DFT results

| Formula | System | Functional | Remark | Result |
|---|---|---|---|---|
| clean, flat fcc Ir(310) surface | primitive 2D unit cell of the surface | r²SCAN + Boltzmann transport | this method missed its lab check | drift-momentum loss fraction 1 − p on electron scattering (specular = 0) 0.807; Δρ·d per surface, thick-film limit, averaged over current directions 6.00 μΩ cm nm; surface-scattering contribution to the resistivity–thickness product per surface, thick-film limit, current along [001] 5.99 μΩ cm nm; surface-scattering contribution to the resistivity–thickness product per surface, thick-film limit, current along [1-30] 6.02 μΩ cm nm; diffuse scattering fraction 1 - p before relaxation (0 for specular scattering) 0.783; (ρ_film − ρ0)·t/2 for a thick film with two identical, totally diffuse surfaces 7.44 μΩ cm nm |
| fcc Rh(111) with one adsorbed Ru atom per cell | 100 Å² surface cell | LAK + Boltzmann transport | the same calculation in r2SCAN missed its lab check | drift-momentum loss fraction 1 − p on electron scattering (specular = 0) 0.870; one surface's contribution to (ρ − ρ0)d in a thick film 4.50 μΩ cm nm; σd (diffuse scattering, per defect) 21.5 Å²; resistivity-thickness product increment from surface defects, per unit areal density (1 nm⁻²), referenced to the clean surface 1.11 μΩ cm nm |